Calculated properties

sodalite-type tetracalcium trialuminate, point defect In_Ca, on 1 of 8 sublattice sites by rSCAN → net spin moment of the cell 1 μB, largest spin moment on one atom 0.299 μB
GaY8P3Se4 in R-3m, #166 by PBEsol → density of states within about 0.4 eV of the Fermi level 0.307 states/eV per atom
Ca4Ag2InGa in R-3m, (11-20) surface, 5.2 Å film by r²SCAN → work function 3.03 eV
Co-Pd compound Co5Pd in P-3m1, #164, (10-10) slab, film 4.4 angstroms in thickness by r²SCAN → work function 4.61 eV
Mn2CoS3O3 in Cm by HSE06 (remark: doubtful: it includes the strain energy of another functional's geometry) → formation energy -0.73 eV/atom
hafnium diantimonide (HfSb2) in I4/mcm, #140, point defect Zr_Hf, on 1 of 8 sublattice sites by HSE06 → density of states within about 0.4 eV of the Fermi level 0.223 states/eV per atom
Sc2Se3 in R-3m, sheet, 2 layers by vdW-DF → calculated band gap 1.54 eV; vs lab value: bulk Sc2Se3 (Fddd): band gap = 2.13 eV
Ir-Co-Ni compound IrCo5Ni in I4mm, #107, (100) slab, film 6.3 angstroms in thickness by BEEF-vdW (remark: doubtful: it includes the strain energy of another functional's geometry) → surface energy 2.34 J/m2
Al2GeO5 in Cmcm, (001) surface, 4.7 Å film by SCAN (remark: doubtful: it includes the strain energy of another functional's geometry) → surface energy 1.94 J/m2
Zr-Ni-Zn compound Zr2NiZn3 in P6_3/mmc, #194 by r²SCAN → volume 15.6 Å³/atom
TlFeBr3 (thallium iron bromide) in Pnma, #62, (010) slab, film 7.6 angstroms in thickness by TM → ionization energy 4.90 eV
Ti3Te (titanium telluride) in Pm-3n, #223, neutral point defect B_i, cell size N_atoms = 32 by vdW-DF3-opt2 → density of states within about 0.4 eV of the Fermi level 1.238 states/eV per atom
Pu4Bi3Sb (plutonium bismuth antimonide) in Pm-3m, #221 by LDA → volume 29.8 Å³/atom
W-Cr compound W4Cr5 in I4/mmm, #139 by PBEsol (remark: without LO-TO splitting) → highest zone-center phonon frequency 349 cm-1
InAlTe3 (indium aluminum telluride) in Cc, #9 by PBEsol → bulk modulus 23 GPa
LaY2IrO7 (lanthanum yttrium iridium oxide) in Cmcm, #63 by PBEsol → formation energy -2.75 eV/atom
In3Al2NP4 in Cm, neutral In interstitial, 30-atom cell, from the pure elements by SCAN+rVV10 (remark: doubtful: it includes the strain energy of another functional's geometry) → formation energy 3.30 eV
Rh5Mg2B2Ge in P4/mbm, #127 by HSE06 → density of states within about 0.4 eV of the Fermi level 0.147 states/eV per atom
MgSnIn4Se8 (magnesium tin indium selenide) in R3m, #160, neutral point defect V_In (6-fold site), cell size N_atoms = 28 by HISS → density of states within about 0.4 eV of the Fermi level 0.109 states/eV per atom
Mo2S3Te in P2/m, #10, atomically thin sheet, 1L by LDA (remark: doubtful) → electron affinity 4.75 eV
Mg2Li4SiGe in Cmm2, #35, point defect P_Si, on 1 of 4 sublattice sites by PBEsol (remark: doubtful: the moment doesn't fit the electron count, so bands are partly filled on this k-mesh) → net spin moment of the cell 0.624 μB, largest spin moment on one atom 0.019 μB
W-Rh compound WRh in P4/mmm, #123, (110) slab, film 7.7 angstroms in thickness by WC → density of states within about 0.2 eV of the Fermi level 1.062 states/eV per atom
ScSb3Se4Te2 in Pm, #6, atomically thin sheet, 2L by r2SCAN+D3(BJ) → cleavage energy 0.42 J/m2
GePbC in P-3m1, #164, (11-20) slab, film 7.7 angstroms in thickness by PBEsol → surface energy 0.89 J/m2
silver tetracyanoborate (AgBC4N4) in P-43m, #215, point defect Pt_Ag, on 1 of 4 sublattice sites by PBEsol → net spin moment of the cell 1 μB, largest spin moment on one atom 0.560 μB
Ba2PtAs2 (barium platinum arsenide) in C2/m, #12, (010) slab, film 8.5 angstroms in thickness by vdW-DF3-opt1 → work function 3.08 eV
Ti3Ni4 in R-3, Fe substituting for Ni (8-fold site), 1 in 16 by SOGGA11 (remark: doubtful: it includes the strain energy of another functional's geometry) → substitution energy 0.08 eV
plutonium diantimonide (PuSb2) in Cmce, #64, (110) slab, film 4.3 angstroms in thickness by PBEsol → work function 4.23 eV
Co4La2SrBaO10 in I4/mmm, #139 by HSE06 (remark: doubtful: it includes the strain energy of another functional's geometry) → formation energy -2.26 eV/atom
Ga-III in I4/mmm, (100) surface, 11.2 Å film by HSE12s → work function 4.14 eV; vs lab value: Ga (Cmce): work function = 4.1 eV
ZrTiTe4 (zirconium titanium telluride) in C2/m, #12 by r2SCAN+D3(BJ) → lattice constant a 14.89 Å, lattice constant b 3.878 Å, lattice constant c 13.44 Å, density 6.229 g/cm³, mean distance to the nearest neighbour 2.810 Å, β of the conventional cell 116.9 °
nickel diselenide (NiSe2) in I4_1/amd, #141, (110) slab, film 9.7 angstroms in thickness by HSE06 → calculated band gap 0.00 eV